{"compound": "amorphous 50.4B2O3-49.6SiO2 (mol%)", "method": "r²SCAN+rVV10", "remark": "a learned potential made the glass", "harmonic phonon specific heat at 100 K [J g⁻¹ K⁻¹]": 0.323, "harmonic phonon specific heat at 150 K [J g⁻¹ K⁻¹]": 0.470, "harmonic phonon specific heat at 200 K [J g⁻¹ K⁻¹]": 0.602, "harmonic phonon specific heat at 250 K [J g⁻¹ K⁻¹]": 0.719, "harmonic phonon specific heat at 300 K [J g⁻¹ K⁻¹]": 0.823, "harmonic phonon specific heat at 400 K [J g⁻¹ K⁻¹]": 0.993}